First-principles data

When a sheet of Cd2SbPS6 [Cm] (2 layers) is calculated with PBE+D3 (remark: doubtful), the electron affinity (EA) is 4.9 eV.

When AlGaInAs3 [Pm, No. 6] is calculated with revPBE+D3(BJ) (remark: doubtful: it includes the strain energy of another functional's geometry), the ΔH_mix relative to In2AlAs3 (Pm) and Ga2AlAs3 (Pm) is 8.612 meV/atom.

When a sheet of ZrTiS6 [Pm] (1 layer) is calculated with DFT-LDA (remark: doubtful), the VBM depth below vacuum is 5.9 eV.

When Y4Sb2S3 [P-6m2] is calculated with optB88-vdW, the ω_max(Γ) of the simulation cell is 343.8 cm⁻¹.

We ran DFT-LDA on an ordered Hg0.8Zn0.2Te(11-20) slab [R3m, No. 160] (4.5 Å thick film) (remark: doubtful: it includes the strain energy of another functional's geometry) and found that its E_surf is 0.2 J/m^2.

When a two-dimensional structure of ordered In0.5Al0.5Se is calculated with revTPSS, the directionally averaged hole effective mass (harmonic mean) is 3.098 m_0.

When an YNaAsBr(11-20) slab [R3m, No. 160] (16.5 Å thick film) is calculated with DFT-LDA, the mean nearest-neighbor separation is 2.779 Å, the film thickness t from the outermost nuclear positions is 14.83 Å and the minimum interatomic distance is 2.622 Å.

We ran DFT (PBE) on an In6SbAs2P3(10-10) slab [P31m, No. 157] (6.5 Å thick film) and found that its VBM depth below vacuum is 5.2 eV.

We ran DFT (PBE) on ordered Sc0.75In0.25N [R-3m, No. 166] and found that its directionally averaged hole effective mass (harmonic mean) is 0.399 m_0.

We ran PBE0 on an Al_In center in ordered Sc0.6In0.4N [R-3m, No. 166] (1 in every 6 substituted) and found that its computed largest gap near EF is 3.038 eV and its computed occupied-unoccupied gap is 3.038 eV.

We ran r2SCAN+D3(BJ)-ATM on Ta2ScYO8 [P2, No. 3] (remark: doubtful) and found that its effective mass of electrons is 1.79 m_0.

When a two-dimensional structure of MoTiWS6 [Cm, No. 8] (2-layer) is calculated with PBE+D3(BJ), the computed minimum vertical band gap is 0.229 eV.

When the (0001) surface of corundum-type In2O3 [R-3c] (9.7 Å film) is calculated with revPBE+D3(BJ), the VBM depth below vacuum is 6.3 eV. As measured, In2O3 (Ia-3) has an ionisation energy of 8.15 eV.

We ran DFT-LDA on Fe2Mg9Ca [P6/mmm, No. 191] and found that its net spin moment is 0.4 μB per atom.

When a Cu_Co center in cobalt blue (Al2CoO4) (1 in every 8 substituted) is calculated with DFT (r2SCAN), the lattice constant a is 8.088 Å, the ⟨dNN⟩ (dopant site, 4-fold coordination) is 1.978 Å and the relative variation of the volume per atom is -0.101 %.

We ran DFT (PBE) on the (100) surface of Cd5Se4Te [I-4m2] (6.7 Å film) and found that its electron affinity (EA) is 4.2 eV.